Calculated properties

Formula; Symmetry; Case; Functional; Remark; Result
isolated neutral He–Si atom pair; -; lowest electronic state found, spin-unrestricted; scalar-relativistic r2SCAN; -; "net number of unpaired electrons at 0.05 Å 2; net number of unpaired electrons at 0.07 Å 2; net number of unpaired electrons at 0.1 Å 2; net number of unpaired electrons at 0.125 Å 2; net number of unpaired electrons at 0.15 Å 2; net number of unpaired electrons at 0.2 Å 2"
the reaction Ti(CH3CH(CH2)CH3)Cl3* → TiCl3* + CH3CH(CH2)CH3* on Al-terminated γ-TiAl(110); -; -; RPBE//rev-vdW-DF2; "this method puts whole depositions too far uphill; may include the slab's own magnetism"; ΔEr (each adsorbed species calculated separately) -0.05 eV
amorphous In-Ga-Zn oxide (In:Ga:Zn = 1:1:4); -; "Zn atom (bonded to 4 O; 3.90 Å from the defect) at an O vacancy holding two H (charge 0; as two H on metals; the missing O was bonded to 2 Ga and 1 Zn; nearest metals Zn at 1.9 Å, Ga at 1.9 Å, Ga at 2.1 Å, Ga at 3.0 Å and Ga at 3.1 Å)"; HSE06 on r2SCAN geometries; "such values missed their lab check; a learned potential made the glass; includes a lasting rearrangement of the glass; the sign means little, as η is near 1"; ⁶⁷Zn C_Q -10.0 MHz
amorphous Si₃N₄ film surface with NH₂ and NH site densities of 4.3 and 4.3 nm⁻², respectively; -; butanal adsorbed, 1.16 nm² cell; r2SCAN+rVV10; "not checked against measurements; one patch of a glass that a learned potential made; the slab has a lower form"; molecular ΔE_ads (negative for binding) -0.71 eV
the aqueous cleavage of the Si-O bond of Si(OH)3-OGe(OH)3 (a cluster model of SiGe's oxide) by HF with H3O⁺; -; 3 further explicit waters, etchant at 1 mol/L, its parts already together, associative path; PBE0-D3(BJ)/SMD//B3LYP-D4; "this method missed its lab check; the change with temperature is unreliable"; log10 of the per-bond transition state theory rate in s⁻¹ at 80 °C with 1 M preformed etchant complex 2.7
clean Si(001)-2×1, with its top layer of Ge; -; "reaction As (second layer) + Ge (top layer) → As (top layer) + Ge (second layer) (direct exchange between the top two layers; the two bonded atoms swap places directly, with no adatom or vacancy to help), 2.36 nm² cell"; rev-vdW-DF2//r2SCAN+rVV10; not checked against measurements; ΔrE -0.39 eV
tetragonal WSi₂ (tungsten disilicide); I4/mmm; slip by 1/2[11̄1] on the (110) plane, between atomic planes 2.26 Å apart, under 2% tensile biaxial strain in the plane; RPBE on r2SCAN geometries; not checked against measurements; unstable stacking fault energy γ_usf with relaxation only normal to the slip plane 2061 mJ/m²
glassy Ga₂O₃; -; O atom (neighbours Ga at 1.86 Å (which has 4 O), Ga at 1.87 Å (4 O), Ga at 1.89 Å (5 O)), defect-free, quenched sample 1, 1 eV broadening, energy scale calibrated to ZnO's measured peak; LAK with a full core hole on r2SCAN geometries; "not checked against measurements; a learned potential made the glass"; absorption cross-section at the only O K-edge peak 1.18 Mb